1. Ni2Cu5Co (I4/mmm): EAM (force field) lowest optical phonon at the zone centre (negative if imaginary) 134.6 cm⁻¹
2. Sn2Mo15Se19 (R-3c), -3% biaxial strain in the (0001) plane, other dimensions held: r2SCAN meta-GGA (remark: without LO-TO splitting) highest zone-center phonon 316 cm-1
3. Ni7Sn (P-6m2): r2SCAN meta-GGA density of states within about 0.2 eV of the Fermi level 1.239 states/eV per atom, spin polarisation near the Fermi level -69.82 %, largest spin moment on one atom 0.823 μB
4. AgPtIr2Mo4 (Pmm2): SCAN density of states within about 0.2 eV of the Fermi level 0.539 states/eV per atom
5. ZrHf2SiSe8 (P-42m): mBJ onset of strong absorption (10 per μm) 1.794 eV, reflectance at 589 nm 38.80 %, refractive index at 589 nm 3.913, extinction coefficient at 589 nm 1.199, refractive index at 193 nm 1.620, extinction coefficient at 193 nm 2.014
6. NbHfPt2S8 (C2/m): r2SCAN+rVV10 formation energy -1.02 eV/atom
7. BaVBr6 (R-3): GAM (remark: doubtful: it relaxed to a cell whose proportions differ from the given one's by over 8%) density of states within about 0.2 eV of the Fermi level 0.785 states/eV per atom, spin polarisation near the Fermi level 99.77 %, largest spin moment on one atom 1.481 μB
8. Pb7Se3Te4 (R-3m), -1.6% uniaxial strain along [0001]: DFT (PBEsol) hole mass (harmonic mean over directions) 0.102 m_e, energy relative to the unstrained cell 1.062 meV/atom, uniaxial stress, positive in tension -0.661 GPa